Calculated properties

crystal  space group  case  functional  remark  highest Γ-point phonon frequency [cm^-1]
Bi4LiPt3Sr2  P-4m2, No. 115  -  GGA-PBEsol  without LO-TO splitting  336
GaTl3Ni4Mn4Nb4  P-43m, No. 215  -  r²SCAN  not the ground state; doubtful; without LO-TO splitting  218
SrPdNiAl5  Imm2  -  HSE  without LO-TO splitting  427
Zr2ScLiO6  R3, No. 146  -  SevenNet-0+D3(BJ) (machine-learned potential)  without LO-TO splitting  712
PdGeS  Pca21  -  GGA-PBEsol  without LO-TO splitting  347
GaPt6Ta  P4/mmm, No. 123  -  HSE  without LO-TO splitting  184
InAuSb  F-43m  -  SevenNet-0 (machine-learned potential)  without LO-TO splitting  82
VZrS2  Pmma, No. 51  -  SevenNet-l3i5 (machine-learned potential)  without LO-TO splitting  333
MoRb2OCl5  I4mm, No. 107  -  PET-OMat-S (machine-learned potential)  without LO-TO splitting  867
TlY3  Pm-3m, No. 221  -  DFT-LDA  without LO-TO splitting  178
BiAuOSe  P4/nmm, No. 129  -  SevenNet-l3i5 (machine-learned potential)  without LO-TO splitting  418
NbK2FrO4  I-42m, No. 121  -  GGA-PBEsol  without LO-TO splitting  797
Hg6SSeTe4  P3m1  -  MACE-MPA-0 (machine-learned potential)  without LO-TO splitting  224
Ag4ScCa2Ge3  P-4m2, No. 115  -  GGA-PBEsol  without LO-TO splitting  225
C10H10Br4  P21/c, No. 14  under 6 GPa pressure  MACE-MPA-0+D3(BJ) (machine-learned potential)  without LO-TO splitting  3196
rock-salt HfC  Fm-3m  -  BLYP  without LO-TO splitting  390